DFT results

r2SCAN+rVV10 predicts that rubidium germanium tribromide [P4/mbm] has a K0 of 27 GPa.
GGA-PBE gives ZrPd2Si2 [I4/mmm] (NSP calculation) a K0 of 161 GPa.
r²SCAN predicts that LiAuGa [P-62m] has a K0 of 71 GPa.
GGA-PBE gives TbCoH3 [Pm-3m] a K0 of 127 GPa.
r²SCAN predicts that half-Heusler HfPtSn has a K0 of 153 GPa.
r²SCAN gives NaLaZn2Sn2 [P63/mmc] (NSP calculation) a K0 of 42 GPa.
r²SCAN predicts that Li2Eu2H5F [P4/mmm] has a K0 of 54 GPa.
r²SCAN gives ZrBeSi [P-6m2] a K0 of 144 GPa.
r2SCAN+rVV10 gives CrNiAs [P-62m] a K0 of 145 GPa.
r²SCAN predicts that VSiN2 [R-3m] has a K0 of 268 GPa.
r2SCAN+rVV10 predicts that Tl2PbTe2 [R-3m] has a K0 of 27 GPa.
r²SCAN gives chalcopyrite TlCuS2 a K0 of 64 GPa.